crystal	space group	system	functional	remark	result
Al4MgO8Zn	Cm	(001) biaxial strain, ε = -1.5%	r²SCAN	-	hole effective mass m_h* harmonically averaged over directions 3.146 mₑ; E(ε) − E(0) 4.289 meV/atom; half-trace of the in-plane stress tensor (compression negative) -4.531 GPa
InGa2Sb2As	P3m1	at 6 GPa	PBEsol	doubtful: the gap is so narrow that the bands may be inverted	hole effective mass m_h* harmonically averaged over directions 0.068 mₑ